DFT results

| compound | symmetry | system | method | remark | result |
|---|---|---|---|---|---|
| amorphous HfF4 | - | reaction Hf* + 4 F* + 2 HCOOH(g) → Hf vacancy + HfF2(HCOO)2(g) + 2 HF(g) at a top Hf atom (originally bonded to 6 F), 1.39 nm² cell | rev-vdW-DF2//r2SCAN+rVV10 | r2SCAN+rVV10 missed its lab check on which materials etch; one site of one small amorphous model | overall reaction energy per atom removed 2.67 eV |
| a free-standing (100) film of 8 cation layers cut from tetragonal (P42/nmc) ZrO2 | - | indexed on a 3.6 × 3.6 × 5.2 Å cell, with 4 H2O taken up on each face per 37 Å² cell | r2SCAN+rVV10 | not checked against measurements | avg. cation Bader charge, cation layer no. 1 from surface, avg. of both faces 2.68 e; avg. cation Bader charge, cation layer no. 2 from surface, avg. of both faces 2.70 e; avg. cation Bader charge, cation layer no. 3 from surface, avg. of both faces 2.69 e; avg. cation Bader charge, cation layer no. 4 from surface, avg. of both faces 2.69 e |
| gas-phase dissociative ionization e⁻ + Me2S2 → CH3SS + CH3⁺ + 2 e⁻ | - | parent molecule: dimethyl disulfide | PBE0-D3(BJ)//ωB97X-D3(BJ) | not checked against measurements | thermochemical threshold E_th(0 K) 12.39 eV |
| gas-phase reaction PdCp(allyl) → Pd(allyl) + Cp | - | - | a collision-limit estimate on ωB97M-V//PBE0-D3(BJ) | not checked against measurements; unsure, as CCSD(T) disagrees | log10 of the upper-bound first-order rate constant (s⁻¹) in the high-pressure limit at 200 °C -12.7; log10 of the upper-bound first-order rate constant (s⁻¹) in the high-pressure limit at 300 °C -6.9; log10 of the upper-bound first-order rate constant (s⁻¹) in the high-pressure limit at 400 °C -2.8 |
| reaction Al(CH3CH(CH2)CH3)(Cp)* → Al(CH3CH(CH2)CH3)* + (Cp)* on Al-terminated Al3Ti(110) | - | - | RPBE//rev-vdW-DF2 | the saddle has no imaginary mode on a rigid slab | activation barrier relative to the adsorbed reactant 0.20 eV |
| bixbyite In2O3 | Ia-3 | vacancy of O next to a vacancy of O, net spin 1 μB at charge +3 and 0 μB at charge +2, in a metastable form at charge +3 | r2SCAN | one charge is never the lowest (negative U); the pair isn't bound at some charges; this method missed its lab check | (+3/+2) charge transition level above the VBM 0.52 eV; (+3/+2) charge transition level below the CBM 1.15 eV |
| the gas-phase dissociative ionization e⁻ + Si(CF3)F2 → SiF2 + CF3⁺ + 2 e⁻ | - | - | ωB97M-V//ωB97X-D3(BJ) | not checked against measurements | thermochemical threshold E_th(0 K) 10.21 eV |
| bare (0001) face of ruthenium | - | reaction HfCp(NMe2)3 → C11H22HfN3* + H* (by C-H scission; HfCp(NMe2)3 = (cyclopentadienyl)tris(dimethylamido)hafnium) at a full inhibitor layer of benzaldehyde (bound by benzaldehyde → C7H5O* + ½ H2; 2.5 per nm²), 1.57 nm² supercell | rev-vdW-DF2//r2SCAN+rVV10 | not checked against measurements; a product has no bond to the surface, and might desorb | adsorbed-product state energy with respect to the isolated reactants -0.04 eV |
| alpha-Al2O3 | - | Vac(Al), charge -1, spin 1, about C1 symmetry, nucleus: Al with 6 O at 1.76 to 2.08 Å, 1.94 Å from the atom with the most spin, mean of 2 alike | r2SCAN on HSE06 geometries | - | quadrupole coupling constant C_Q(²⁷Al) -5.28 MHz; Voronoi atomic spin population ρ -0.006 electrons |
| (CH3)2NH adsorbed on the clean Ti(0001) surface | - | molecularly adsorbed at 0.84 per nm² | rev-vdW-DF2 | the same calculation in r2SCAN+rVV10 missed its lab check; the program warned about an electronic state | E_slab+ads − E_slab − E_ads,free -1.38 eV |
| gas-phase reaction Y(OEt)3 → Y(OH)(OEt)2 + C2H4 | - | - | PBE0-D3(BJ) | not checked against measurements | enthalpy of activation at 298 K (one step) 273.6 kJ/mol; single-step entropy of the transition state relative to the reactants at 298 K and 1 bar 2 J/(mol K) |
| α-cristobalite SiO2(101) with 4.9 single silanols per nm² | - | band of the Si-O stretch of OH bonded to Si (mixed with the bend of OH bonded to Si; motion of the slab's own bonds; 4 modes per cell) at the reacting site before the step O-H* + GaMe3 → O-GaMe2* + CH4, 1.6 nm² cell | r2SCAN+rVV10 | such values missed their lab check in r2SCAN+rVV10 | mean harmonic wavenumber weighted by IR intensity 915 cm-1; harmonic band position after H → D exchange 868 cm-1 |
| Ge-doped 4H-SiC (P6₃mc, 1.0×10²¹ cm⁻³, 2.08% of C sites substituted) | - | ordered array of neutral impurities on quasi-cubic (k) sites, 4 nearest-neighbor Si, pure host's r2SCAN lattice, local symmetry 3m, spin-orbit coupling neglected | HSE06 on r2SCAN geometries | not checked against measurements; another form is close in energy, and other methods may prefer it | ratio of free-carrier concentration in the host bands to dopant concentration 0.00 |
| electron-induced dipolar dissociation of gaseous B(CF3)Cl2 into Cl⁻ and B(CF3)Cl⁺ | - | - | CCSD(T)//ωB97X-D3(BJ) | not checked against measurements | thermochemical threshold E_th(0 K) 9.86 eV |
| a regular Zr-O bond near the interface of amorphous ZrO2 on amorphous SiO2 | - | 2.1 Å into the amorphous ZrO2 from interface 1, total charge 0, reaction: Zr-O + H2O → Zr-OH + H-O | HSE06 | one path at one site in one model; the bonds that change differ from those named; an end point may not be fully relaxed; may include a change elsewhere in the stack; the path dips below its end; not checked against measurements | energy difference between final and initial states, E_f − E_i 1.41 eV |
| Y in place of Hf at the 180° domain wall on (010) in polar orthorhombic (Pca21) HfO2 | - | with the tetragonal pattern kept and the polar layers in register, charge -1, defect at (0, 0, 0) of the non-polar parent's cell, one defect per 53 Å² of wall, wall moving with oxygen staying in its cation tetrahedron | LDA on r2SCAN+rVV10 geometries | not checked against measurements | ΔE‡ for motion of the undefected domain wall, same area of wall 0.191 eV |
| the aqueous equilibrium [LaF3(H2O)5] + F⁻ ⇌ [LaF4(H2O)3]⁻ + 2 H2O | - | - | r2SCAN-D4/SMD//B3LYP-D4 with 12 explicit outer waters | the same calculation in ωB97M-V/SMD missed its lab check; the method's mean absolute error on like measurements is 1.9 log units | log stability constant (log₁₀ K) at 25 °C -2.0 |
| single boron solute atom on a substitutional site 2.2 Å below the (111) surface of iridium | - | boron relaxes away from the ideal site | RPBE on rescaled rev-vdW-DF2 geometries | the same calculation in rev-vdW-DF2 missed its lab check on pure metals | substitution energy of B for Ir (B referenced to gas-phase BH3 minus 3/2 H2, Ir to solid Ir) -0.05 eV; energy change on moving the impurity to this site from an equivalent site 4.4 Å below the surface -0.77 eV |
| gas-phase reaction Co(MeCp)(C2H4)2 + NH3 → Co(NH2)(C2H4)2 + MeCpH | - | - | ωB97M-V//PBE0-D3(BJ) | not checked against measurements; unsure, as CCSD(T) disagrees | molar enthalpy of reaction, Δ_rH_m, at 298 K 118.7 kJ/mol; ΔG (298 K, 1 bar) 95 kJ/mol; ΔG (500 K, 1 bar) 78 kJ/mol; ΔG (700 K, 1 bar) 62 kJ/mol |
| cleavage of the Hf–O bond of the hafnium silicate cluster model HfF3-OSi(OH)3 by HF2⁻ in water | - | 3 additional explicit waters, etchant concentration 1 mol L⁻¹, via initial coordination of the entering ligand to the metal, not the lowest route located | r2SCAN-D4/SMD//B3LYP-D4 | this method missed its lab check; the metal has fewer neighbors than in many solids, so may react far more easily than its film; the metal may hold too few waters; ωB97M-V's barriers on metals are below measured ones; forms with a further bridge, which can be much lower, were left out | ΔG‡(25 °C, largest rise from reactants or any earlier minimum) 39.8 kJ/mol |
| gaseous MoOCl(OtBu) | - | name: (tert-butoxo)chlorooxomolybdenum | ωB97X-D3(BJ) | - | Hirshfeld atomic spin population of chlorine 0.11; Hirshfeld spin density on the OtBu ligand 0.10 |
| aqueous cleavage of the Si-Si bond of Si(SiH3)(PH2)(OH)-SiH3 (a cluster model of silicon with phosphorus) by HF | - | 1 M etchant, 3 more waters treated explicitly, associative channel | LC-ωPBE-D3(BJ)/SMD//B3LYP-D4 | this method missed its lab check | ΔG‡(25 °C, largest rise from reactants or any earlier minimum) 109.8 kJ/mol; log10 of the pseudo-first-order Eyring rate constant per bond in s⁻¹ at 25 °C and 1 mol/L etchant -6.4 |
| Hf(OiPr)4 adsorbed on bare β-Mo2N(001) | - | coverage 0.69 per nm², intact | vdW-DF2 | the same calculation in r2SCAN+rVV10 missed its lab check; counts from the monomer, though the vapour can be largely dimers; the surface is metastable, as it has a lower form | E_slab+ads − E_slab − E_ads,free -2.92 eV |
| gas-phase dissociation YCl2(OMe) → YCl(OMe) + Cl | - | - | ωB97M-V//ωB97X-D3(BJ) | not checked against measurements | ΔE_diss(0 K) 5.37 eV |